Within HSE06, the point defect Ge_Al (next to 6 Al, 2 Nb, 2 Ti and 2 W) in tetragonal TiNbWAl5 (space group P4/mmm) (1-in-20 replacement) is found to have an average DOS within approximately ±0.4 eV of the Fermi level of 0.419 states/eV per atom. Within SevenNet-l3i5 (machine-learned potential), the point defect Ag_Pd (6-fold site) in hexagonal BaPd5 (space group P6/mmm) (1-in-30 replacement) is found to have an energy of substitution of -0.09 eV. Within PBEsol, tetragonal ScAl4N5 (space group I-4m2) is found to have a lattice parameter a of 3.156 angstrom and a length of lattice vector c of 22.44 angstrom. Within HSE12, the (10-10) surface of Pb2CdSe3 (space group P-3m1) (7.3 Å film) is found to have an ionization potential (IP) of 5.35 eV. Within r2SCAN, monoclinic Mg2Cd4S4TeSe (space group Cm) is found to have a bulk modulus K of 55 GPa. Within PBEsol, Ca2MgRh3 (space group P63/mmc) (remark: without LO-TO splitting) is found to have a highest phonon wavenumber at q = 0 (without LO–TO splitting) of 328 cm⁻¹. hexagonal Zr4GaSnC2 (11-20) (space group P-6m2) (8.3 Å slab) was studied in r2SCAN, where its average DOS within approximately ±0.2 eV of the Fermi level equals 0.549 states/eV per atom. Within WC, tetragonal Ba2GeO4 (dibarium germanate) (space group I4/mmm) is found to have a calculated minimum direct band gap of 2.858 eV. monoclinic Au5Cu2 (001) (space group C2/c) (7.3 Å slab) was studied in HSE06, where its calculated bandgap energy equals 0.00 eV. Within r2SCAN, orthorhombic MoWTl2O8 (space group Immm) is found to have an average DOS within approximately ±0.4 eV of the Fermi level of 0.296 states/eV per atom and an energy relative to the composition-weighted average of MoTlO4 and WTlO4 in their Cmmm forms of 9.851 meV atom⁻¹. Within r2SCAN+SOC, the (101) face of tetragonal HfSb2 (hafnium diantimonide) (space group I4/mcm) (11.3 Å slab) is found to have an average DOS within approximately ±0.2 eV of the Fermi level of 0.381 states/eV per atom. monoclinic K2Mn3S4 (space group P2/c) was studied in r2SCAN+rVV10 (remark: not the ground state), where its highest spin moment of any atom equals 4.376 μB.